DFT results

formula & space group & theory & result \\
\hline
Ca$_{3}$AgMg$_{2}$ & P4/mmm & MACE-MPA-0 (machine-learned potential) & lowest ω$_{opt}$(Γ) (< 0 if imaginary) 58.87 cm^-1 \\
ordered NaSn$_{0.5}$Ge$_{0.5}$Cl$_{3}$ & R3 & r²SCAN & lowest ω$_{opt}$(Γ) (< 0 if imaginary) 41.92 cm^-1; direction-averaged optical dielectric constant 2.820; n$_{avg}$ (long-wavelength limit, mean over directions) 1.679; optical anisotropy Δn (n$_{e}$ − n$_{o}$) -0.022 \\